PET-OMat-S (machine-learned potential) run on tetragonal RuNi2Al3(101) in P4/mmm, 11.2 Å slab finished: surface energy = 2.31 J/m²
PBEsol run on monoclinic BaPb2Te3 in C2/m finished: volume = 36.2 Å³ per atom